Computed values

## monoclinic Rb₂ZnAsH(010) in P2₁/m, 8.4 Å film
HSE12s results
ionization energy: 2.64 eV

## Hf2VC3 in I4/mmm, (110) surface, 4.5 Å film
DFT (PBEsol) results
surface energy: 1.76 J/m2

## NaSeAsS in Cc, neutral As vacancy, 32-atom cell
DFT-LDA results
net spin moment of the cell: 1 μB
largest spin moment on one atom: 0.354 μB

## monoclinic Ti₃VMoC₅ in Cm
DFT (PBEsol) results
theoretical band gap: 0.00 eV

## SnGe3Se4S4 in P1
r2SCAN+D3(BJ) results
theoretical band gap: 1.82 eV

## BaRh2Sb in R-3m, (11-20) surface, 9.0 Å film
HSE06 hybrid DFT results
ionization energy: 3.40 eV

## Ag5In2Sn2 in P-1, (001) surface, 11.2 Å film
DFT (PBEsol) results
mean distance to the nearest neighbour: 2.828 Å
distance between the film's outermost nuclei: 9.117 Å
shortest distance between two atoms: 2.797 Å

## trigonal Nb₁₀Ge₇ in P3̄1m, neutral germanium monovacancy (6-fold site), 34-atom cell
r2SCAN meta-GGA results
mean outward shift of the defect site's first shell of neighbours: -0.168 Å
largest shift of a host atom: 0.171 Å